According to HSE06, a C dangling bond (backed by three Si, a C adatom over a second-layer C) near the interface of SiO2 on the polar faces of 4H-SiC (0.4 Å into the amorphous SiO2 from interface 1, the Si face, (0001), of 4H-SiC against SiO2) (remark: one site in one model; one charge is only metastable; this method missed its lab check) has an optical charge-transition level from charge -1 to 0, relative to the 4H-SiC VBM of 2.44 eV, a relaxation energy after the vertical transition from charge -1 to 0 of 0.83 eV and a configuration coordinate displacement ΔQ for the 0/-1 transition of 1.5 amu^½ Å.